First-principles data

HSE06 gives Cl incorporated on the O sublattice (Cl_O) in Ba2ScO3F (space group I4mm) (site 2a at 0 0 0.48) (remark: further charges may be stable) a (0/+) defect level above the top of the valence band of 5.01 eV and a (0/+) defect level below the bottom of the conduction band of 0.02 eV.
r²SCAN gives an ordered Hf0.875Zr0.125O2(001) slab (space group P1) (terminated by 2 O over 2 O, 2 Hf, 2 Hf, 2 O, 2 O, 2 O, 2 O and HfZr, from the bulk band edges) an E_vac − E_VBM of 8.03 eV.
HSE06 gives a CaY2Se2S2(001) slab (space group P2/m) (terminated by a half-occupied layer of Ca over Se, from the bulk band edges) an electron affinity (EA) of 1.64 eV.
r²SCAN with HSE06 band edges predicts that a S vacancy (V_S) in La4Si2O7S3 (space group I41/amd) (site 4a at 0 0.75 0.12, in the growth that favours it most) (remark: further charges may be stable) has a defect formation energy with E_F halfway between the VBM and CBM of -0.04 eV.
HSE06 gives B incorporated on the Si sublattice (B_Si) in kyanite (Al2SiO5) (site 2i at 0.21 0.7 0.07) (remark: further charges may be stable) a zero-phonon line for electron capture in charge state 0 of 6.23 eV, a Franck–Condon relaxation energy on electron trapping by the 0 charge state of 1.77 eV, an average phonon energy for electron capture in charge state 0 of 87 meV, a lower limit of the Huang-Rhys parameter for electron capture at q = 0 of 20.3, a configuration-coordinate crossing-point barrier for electron capture by the 0 charge state of 2.80 eV and a luminescence peak if a centre of charge 0 captures an electron radiatively of 4.46 eV.
r²SCAN gives a (100) slab of Ca2O(SO4) (space group C2/m) (terminated by O over 2 O, S, O, Ca and Ca) a perpendicular relaxation of the outermost oxygen atoms away from the slab's central plane of -0.81 Å.
RPA+ on r²SCAN's orbitals predicts that Mo hopping between interstitial positions in Ge (germanium) (diamond-cubic, 1+ charge state, unpaired electrons: 1) (remark: The search reached its limit of time before it had tried every likely hop, so a lower path is likelier than usual; The program warned of excitonic_instability at the lowest form or on the highest hop, so an electronic state may not be the lowest; If the spin changes on the way, to 3 unpaired electrons, the barrier in r2SCAN could be as low as 0.68 eV; If the spin changes on the way, to 5 unpaired electrons, the barrier in r2SCAN in the smaller cell could be as low as 0.83 eV; r2SCAN's gap at that k-point is only 0.41 eV in one structure, and the RPA is unsure at small gaps) has a ΔE_m for three-dimensional migration of 1.19 eV.
r²SCAN predicts that an ordered Hf0.5Zr0.5O2(010) slab (space group P21/c) (terminated by 2 O over HfZr, from the bulk band edges) has an electron affinity (EA) of 3.57 eV.
r²SCAN gives a Ca5Ag3(001) slab (space group I4/mcm) (terminated by Ag over 2 Ca and, on the other side, terminated by 2 Ca over CaAg2) an averaged surface energy E_surf of 0.56 J/m2 and a mean tensile surface stress τ (in-plane average) of -0.3 N/m.
r²SCAN+rVV10 with HSE06 band edges predicts that antisite Y on the Ag sublattice (Y_Ag) in YAgTe2 (space group P-421m) has a (+/2+) defect level above the top of the valence band of 1.00 eV, a (+/2+) defect level below the bottom of the conduction band of 0.45 eV, a (0/+) defect level above the top of the valence band of 1.27 eV and a (0/+) defect level below the bottom of the conduction band of 0.17 eV.
r²SCAN+rVV10 predicts that a Mn2TaSe6(40-1) slab (space group C2/m) (terminated by Se (out of MnSe) over Mn (out of MnSe) and Se) has a perpendicular relaxation of the outermost selenium atoms away from the slab's central plane of -0.08 Å.
r²SCAN+rVV10 with HSE06 band edges gives As incorporated on the S sublattice (As_S) in AgBiP2S6 (space group P-1) (site 2i at 0.32 0.3 0.03, in the growth that favours it most) a formation energy in the +1 charge state with the Fermi level at the valence band maximum of 0.28 eV, a formation energy in the 0 charge state with the Fermi level at the valence band maximum of 1.18 eV and a formation energy in the -1 charge state with the Fermi level at the valence band maximum of 1.73 eV.
r²SCAN with HSE06 band edges gives Ag incorporated on the Na sublattice (Ag_Na) in Na2PtH6 (space group Fm-3m) (in equilibrium with the phases into which the crystal would decompose) a defect formation energy with E_F halfway between the VBM and CBM of 1.81 eV.
r²SCAN predicts that a Ta2S3(10-2) slab (space group P21/m) (terminated by S (out of TaS) over Ta, S, Ta, TaS and S) has a work function Φ of 4.04 eV.
r²SCAN with HSE06 band edges gives a native O interstitial (O_i) in Mg4Sb2O9 (space group P-3c1) a (+/2+) defect level above the top of the valence band of 0.64 eV, a (+/2+) defect level below the bottom of the conduction band of 4.18 eV, a (0/+) defect level above the top of the valence band of 1.03 eV, a (0/+) defect level below the bottom of the conduction band of 3.79 eV, a (2-/0) defect level above the top of the valence band of 3.69 eV and a (2-/0) defect level below the bottom of the conduction band of 1.14 eV.
r²SCAN gives a TiW(100) slab (space group P21/m) (terminated by Ti over W, Ti and W) a surface energy γ of 2.64 J/m2.
r²SCAN+rVV10 gives a random alloy of Ag0.75Cu0.25InSe2 (space group I-42d) an energy of mixing of 3.7 meV per atom, a regular-solution interaction parameter of 0.079 eV per shared site, a mass density of 5.75 g/cm³ and a unit-cell volume increase over the Vegard value of -0.2 %.
HSE06 predicts that the Si-Zn pair (Si_i–Zn_Si) in c-silicon (remark: Zn_Si–Si_i(+2) has rearranged away from the named sites; Zn_Si–Si_i(+1) has rearranged away from the named sites) has a (+/2+) defect level above the top of the valence band of 0.32 eV and a (+/2+) defect level below the bottom of the conduction band of 0.82 eV.
r²SCAN+rVV10 predicts that a Ba3GdInS6(05-54) slab (space group R-3c) (terminated by S over S and S) has an E_SS − E_V (filled surface states) of 0.60 eV, a depth of empty surface states below the conduction band minimum of 0.22 eV and a mean of the two principal surface stresses (tension positive) of 0.5 N/m.
r²SCAN gives a Fe3Ir(110) slab (space group P4/mmm) (terminated by FeIr over 2 Fe) a work function Φ of 4.34 eV.
HSE06 predicts that a randomly mixed alloy of Zn0.625Pt0.375O (space group P63mc) (remark: The cell didn't keep the structure that is given, since its atoms moved up to 1.5 Å from their sites, the atoms of one kind of site moved 0.52 Å together and it was strained by 6%, so its values are those of a distorted form) has a calculated energy band gap of 0.90 eV.
HSE06 predicts that the S-C pair (S_O–C_O) in low quartz (silica) has a (0/+) defect level above the top of the valence band of 3.58 eV and a (0/+) defect level below the bottom of the conduction band of 4.21 eV.
HSE06 predicts that the vacancy-Al pair (V_N–Al_Si) in sinoite (disilicon dinitride oxide) (remark: Al_Si–v_N can rearrange into a lower defect; v_N(0) can rearrange into a lower defect; v_N can rearrange into a lower defect) has a pairing energy (isolated defects minus complex) for (Al_Si–V_N)^- from Al_Si^- + V_N^0 of 0.57 eV.
r²SCAN+rVV10 with HSE06 band edges gives Be on Al's site in Mg2Al2S5 (space group P-3m1) (remark: further charges may be stable) a number of unpaired electrons in the 0 charge state of 1 and a number of unpaired electrons in the -1 charge state of 0.00.